Calculated properties

Formula  Symmetry  System  Theory  Remark  Result
amorphous Ga-Zn mixed oxide with a molar Ga-to-Zn ratio of 2:1  -  Ga atom (bonded to 4 O at 1.82 to 1.88 Å) (the lower in coupling of 2 such), undefected host, quenched structure no. 8  LAK on r²SCAN geometries  such values missed their lab check; a learned potential made the glass  ⁷¹Ga C_Q -18.9 MHz
reaction I2* → 2 I* on Al-terminated D023-ZrAl3(110)  -  -  harmonic transition-state theory on optB88-vdW//rev-vdW-DF2  the same calculation in rev-vdW-DF2 missed its lab check on barriers; no saddle was found on the path  log10(k1/s⁻¹), forward step, T = 200 °C 13.0; log10(k1/s⁻¹), forward step, T = 300 °C 13.1; log10(k1/s⁻¹), forward step, T = 400 °C 13.1; log10 kb (s⁻¹ per site, unit coverages) at 300 °C -8.1; log10 of the reaction probability per incident gas molecule at 300 °C 0.0
the second transition state in the aqueous cleavage of the Si-C bond of SiF3-CH2Cl (a cluster model of a low-k film, as made or after a plasma) by OH⁻  -  3 further explicit waters, etchant at 1 mol/L, associative path; at this point: Si-O forms  B3LYP-D4/C-PCM  -  r(Si–C_leaving) 1.908 Å; modulus of the imaginary frequency ωi 67 cm-1; bond-forming Si–O distance 2.466 Å; entering group–reaction centre–leaving group angle 174 °
alpha-Al₂O₃  -  complex formed by substitutional Ga on the Al site and an O vacancy, total magnetic moment 0 μB for q = +2 and 1 μB for q = +1, metastable configuration at q = +2  r²SCAN  one charge is never the lowest (negative U); such values missed their lab check  full width at half maximum of the emission band at 0 K for electron capture at charge +2 0.67 eV
isolated Tc⁰–Re⁰ atom pair  -  lowest state found, φ defined by V(r) = (Z_1Z_2e²/4πε_0r)φ(r)  scalar-relativistic r²SCAN  not checked against measurements; r2SCAN's free Tc atom has a configuration that isn't the lowest in CCSD(T); lacks spin-orbit coupling, which matters here  Coulomb screening factor for atoms 1.1 Å apart 0.00313; Coulomb screening factor for atoms 1.2 Å apart 0.00201; Coulomb screening factor for atoms 1.3 Å apart 0.00124; Coulomb screening factor for atoms 1.4 Å apart 0.000719; Coulomb screening factor for atoms 1.5 Å apart 0.000373; Coulomb screening factor for atoms 1.6 Å apart 0.000149
hydroxylated hexagonal La2O3(0001), with 10.0 OH per nm²  -  O atom (bonded to C, and to 2 La of the surface) of intact adsorbed acetic acid, coverage 0.83 per nm²  HSE06 ΔSCF on r²SCAN+rVV10 geometries  its lab check passed, but had no case like this; one of several forms of this termination; the surface is metastable, as it has a lower form; at best metastable, as a reacted form is lower; a bond of the surface opens; a little less sure, as it converged slowly  O 1s core-level binding energy (CLBE, from the surface's pre-adsorption vacuum level, aligned to one measured peak) 534.22 eV
the reaction N2O* → N2* + O* on Ru(0001) precovered with 2.9 CH2CHCH2 per nm²  -  1.02 nm² cell  RPBE//rev-vdW-DF2  -  activation energy from the adsorbed reactant 0.16 eV; reverse activation barrier from the separately adsorbed products 3.07 eV; Ea,app (from the gas-phase reactant) -0.09 eV
Ge dangling bond backed by two Si and one Ge near the interface of SiO₂ on relaxed Si₀.₂₅Ge₀.₇₅(001)  -  0.9 Å into the Si0.25Ge0.75 from interface 1, total charge 0, reaction: Ge-H + H′2 → Ge-H′ + HH′  RPBE + transition-state theory with a kT/h prefactor  one path at one site in one model; the products have a lower arrangement; the same calculation in HSE06 missed its lab check  log10 of the ZPE-corrected reverse rate constant in s⁻¹ at 125 °C -12.5; log10 of the ZPE-corrected reverse rate constant in s⁻¹ at 400 °C -1.9
Dy2O3  Ia-3  interstitial Ni, in the growth that favours it most, with chemical potentials relative to the elements of 0 eV for Ni  r²SCAN with HSE06 band edges  a lower state may be missing; the guest's 4f shell is frozen; not checked against measurements  defect formation energy at the valence band maximum (q = +3) -3.82 eV; defect formation energy at the valence band maximum (q = +2) -3.18 eV; defect formation energy at the valence band maximum (q = +1) -0.43 eV; defect formation energy at the valence band maximum (q = 0) 2.92 eV; E_form (EF at midgap) 2.27 eV
gaseous IrClBr  -  name: bromochloroiridium  binary-encounter-Bethe (BEB) theory on G0W0 levels//ωB97X-D3(BJ)  not checked against measurements  total electron-impact ionization cross section at the peak 13.5 Å²; electron energy at which the ionization cross section peaks 68 eV
amorphous In-Ga mixed oxide with a molar In-to-Ga ratio of 1:5  -  O atom (bonded to 3 Ga; 2.91 Å from the defect) at an O vacancy holding one H (charge +1; as H on metal; the missing O was bonded to 1 In and 2 Ga; nearest metals Ga at 1.6 Å, Ga at 2.0 Å, In at 2.5 Å, Ga at 3.3 Å and Ga at 3.6 Å)  r²SCAN  not checked against measurements; a learned potential made the glass; without the cell's charged background, about 0.2 eV higher per unit of positive charge; with the core hole its sign may differ  initial-state contribution to the O 1s binding energy shift from the average over O atoms in the defect-free film -0.34 eV; initial-state contribution to the O 1s binding energy shift, referenced to the same atom with no defect present 0.11 eV
bare Ag(111) surface  -  ordered monolayer of the carboxylic acid C13H23F3O2 (R-COOH → RCOO* + ½ H2, R = 12,12,12-trifluorododecyl)  BEEF-vdW on rev-vdW-DF2 geometries  this kind of calculation missed its lab check  packing density with the lowest energy per molecule among 3.47, 3.97 and 4.63 3.97 molecules/nm²